## SrCuO2 in Cmcm
r²SCAN+U results
formation energy: -2.0 eV atom⁻¹

## intermetallic LiAg$_{3}$ in I4/mmm, tetragonal
r2SCAN results
shear modulus: 24 GPa
elastic modulus: 65 GPa

## LiTiOF in Pc
r2SCAN results
density ρ: 3.86 g/cm³
formation energy with respect to competing phases: 422 meV atom⁻¹
cohesive energy: 5.06 eV atom⁻¹

## NaCuSeF in P4/nmm, tetragonal
r²SCAN+rVV10 results
magnetic moment: 0.0 μB per atom